Ir_i in wurtzite GaN (charge +2, spin 1/2, about Cs symmetry, nucleus: Ga with 3 N at 1.86 to 2.08 Å and 1 Ir at 2.33 Å, 2.33 Å from the atom with the most spin, mean of 2 alike) was studied in HSE06 (remark: this charge is never the stable one), where its ⁶⁹Ga quadrupole coupling constant equals 62.7 MHz, its electric field gradient asymmetry parameter equals 0.71, its spin density integrated over the atom's Voronoi cell equals -0.001 electrons, its spin-up minus spin-down s occupation in the atom's PAW sphere equals -0.001 electrons and its d-projected spin magnetization within the atom's PAW sphere equals -0.001 electrons.
In on Ga's site next to a vacancy of O in beta-Ga2O3 in C2/m (charge +1, spin 1/2, on the Ga site with 4 O at a mean 1.84 Å and the O site with 3 Ga at a mean 1.91 Å, about Cs symmetry, nucleus: Ga with 6 O at 1.92 to 2.08 Å, 3.53 Å from the atom with the most spin, mean of 2 alike) was studied in DD-PBE0 on HSE06 geometries (remark: this charge is never the stable one), where its ⁶⁹Ga quadrupole coupling constant equals 12.6 MHz and its spin density integrated over the atom's Voronoi cell equals 0.002 electrons.